Calculated properties

LiMn2AsO6 in P1 by r2SCAN+U => formation enthalpy -1.90 eV atom⁻¹
orthorhombic Ba2YInSe5 in Cmc2_1, #36 by DFT-r2SCAN => formation enthalpy -1.93 eV atom⁻¹
orthorhombic Ag2BaSnSe4 in I222, #23 by DFT-r2SCAN => calculated density 5.71 g/cc, energy above the convex hull of competing phases -33 meV atom⁻¹, crystal binding energy relative to isolated atoms 3.52 eV atom⁻¹; vs measured: density = 5.88 g/cm³ (orthorhombic, X-ray density)
orthorhombic CaFeCo2B2 in Cmmm, #65 by DFT-r2SCAN => total magnetic moment per atom 0.34 μB/atom
cubic Mn7O8 in Fm-3m, #225 by a learned potential => energy above this phase of the lowest-lying other polymorph found by crystal structure prediction (both optimised with a machine-learned force field) 9 meV atom⁻¹
tetragonal KF3 in I4/mcm, #140 by r2SCAN+rVV10 => formation enthalpy -1.59 eV atom⁻¹
trigonal Ba3Al2Si4 in P-3m1, #164 by DFT-r2SCAN => modulus of rigidity (G) 39 GPa, Young's modulus of elasticity 94 GPa
cubic Mn4SeS3 in P-43m, #215 by DFT-HSE06 => computed minimum vertical gap between the valence and conduction bands 3.22 eV
monoclinic HfO2 in P21/c by DD-r2SCANH with spin-orbit coupling => computed band gap 6.54 eV; vs measured: band gap = 5.8 eV (monoclinic)
tetragonal LiPmF4 in I4_1/a, #88 by DFT-r2SCAN => formation enthalpy -4.04 eV atom⁻¹
orthorhombic RbCu2Br3 in Cmcm, #63 by DFT-r2SCAN => calculated density 4.40 g/cc, crystal binding energy relative to isolated atoms 3.00 eV atom⁻¹
trigonal GdYbO2F in P-3m1, #164 by DFT-r2SCAN => volume 14.1 Å³/atom
tetragonal BeMnSiTe4 in I-4, #82 by r2SCAN+rVV10 => computed minimum vertical gap between the valence and conduction bands 1.19 eV
orthorhombic hafnium oxydifluoride in Pnma, #62 by r2SCANh => total magnetic moment per atom 0.00 μB/atom
Nowotny–Juza lithium zinc nitride by G0W0 from r2SCAN => computed E_g,dir − E_g (G0W0, no excitonic effects) 0.00 eV
NaCuC2O4 in P-1 by DFT-HSE06 => formation enthalpy -1.22 eV atom⁻¹